ordered Ge$_{0.5}$Si$_{2.5}$N$_4$ [I-4] was studied in GFN1-xTB (tight binding), where its calculated energy gap equals 3.7 eV. Ba2ZrPbO6 [Fm-3m] was studied in WC, where its average electron effective mass equals 0.37 m₀. Within revPBE, C15 RbBi$_2$ (+2% biaxial strain in the (001) plane, other dimensions held) is found to have an E(ε) − E(0) of 5.562 meV per atom and a mean in-plane stress σ$_∥$ (positive = tensile) of 1.062 GPa. Within PET-OMat-S (machine-learned potential), NaKH$_2$S$_2$ [Pccm] (remark: doubtful: it relaxed to a cell whose proportions differ from the given one's by over 8%) is found to have a bulk modulus B$_0$ of 11 GPa.